We ran r2SCAN+SOC on mobile holes (h⁺) in yttrium digermanate (C2/m, monoclinic) and found that its S (600 K, doping 1e+18 cm⁻³) is 800 μV K⁻¹, its S (600 K, doping 1e+19 cm⁻³) is 602 μV K⁻¹, its S (600 K, doping 1e+20 cm⁻³) is 404 μV K⁻¹ and its S (600 K, doping 1e+21 cm⁻³) is 211 μV K⁻¹.